{"compound": "alpha-cristobalite SiO2 (101) surface, single silanol coverage 4.9 /nm²", "system": "reaction O-Co(C5H5)* + iPrOH → O-Co(OiPr)* + CpH (co-reactant's ligand exchange; following O-H* + CoCp2 → O-Co(C5H5)* + CpH; the grafted Co is bonded to one O and one OH of the surface), surface cell area 1.63 nm²", "method": "r2SCAN+rVV10", "remark": "this method missed its lab check on barriers; a second program differs on some of this step's energies; the reference surface isn't in its lowest form; the reference surface relaxed to a lower form", "Ea from the adsorbed state [eV]": 1.06, "transition state energy with respect to the isolated reactants [eV]": 0.04, "Eb,rev from an intermediate state [eV]": 0.71, "energetic span δE, max(Ej − Ei) with state j after state i, desorption included [eV]": 1.47}
{"compound": "slab of Ge(110) whose top-layer atoms are each capped with one H", "system": "etch step (*Ge)(*GeH)Ge(OH)2 + H2O(g) + NH3(g) → (*Ge)Ge(OH)3 + *GeH2 + NH3(g) (H2O breaking the Ge-Ge chain bond, with NH3 as the proton's relay; once the site has reacted with 1 H2O), 1.36 nm² supercell", "method": "HSE06-D3(BJ)//r2SCAN+rVV10 with a ωB97M-V cluster correction", "remark": "r2SCAN+rVV10 missed its lab check on barriers", "Ea (from the adsorbed state) [eV]": 1.84, "barrier height relative to the separated reactants [eV]": 0.93, "backward barrier from the surface-bound products [eV]": 0.73}